DFT results

With HSEsol, we obtain for W4Se5S3 (Cm, no. 8) a theoretical smallest valence-to-conduction band gap at the same k-point of 1.879 eV.
Calculations on CaVO2H (P4/mmm, no. 123) with PBEsol yield a near-Fermi-level density of states (DOS, window half-width ≈ 0.4 eV) of 0.408 states/eV per atom and a maximum atom-resolved spin moment of 0.706 μ_B.
Calculations on Zn2Pb4I11Br (Pm, no. 6) with rVV10 yield a density of 5.518 g/cm^3, a mean nearest-neighbour distance of 3.005 Å, an a-axis lattice constant of 7.972 Å, a b lattice parameter of 4.401 Å, a cell parameter along the c axis of 21.14 Å and a conventional unit cell angle β of 98.78 deg.
Calculations on HgInTeI (P3m1) (-0.8% biaxial strain in the (0001) plane) with MACE-MPA-0+D3(BJ) (machine-learned potential) yield a volume of 36.0 A^3/atom.
With BLYP+D3, we obtain for InGaAl4Se6 (Cm, no. 8) ([010], [001] shear strain component = +1.12%) an effective mass of electrons of 0.33 mₑ.
Calculations on V6NiGa (Pm-3, no. 200) (keeping the Mo6NiGa lattice) with PBEsol yield a total magnetic moment per atom of 0.24 μB/atom.
Calculations on Zr3CrSe8 (P-3m1, no. 164) with r2SCAN+rVV10 yield a volume of 24.3 A^3/atom.
Calculations on AuAg (R-3m, no. 166) with WC yield a volume of 17.1 A^3/atom.